With DD-PBE0 on HSE06 geometries, we obtain for a substitutional iron dopant in cubic diamond (carbon) (charge +1, spin 1/2, about D2d symmetry, nucleus: C with 4 C at 1.51 to 1.55 Å, 2.54 Å from the atom with the most spin, mean of 4 alike) a ¹³C isotropic hyperfine parameter a_iso of 19.2 MHz, a b(¹³C) (where A∥ = a + 2b) of 2.74 MHz and a spin-up minus spin-down electron count in the atom's Voronoi cell of 0.015 electrons.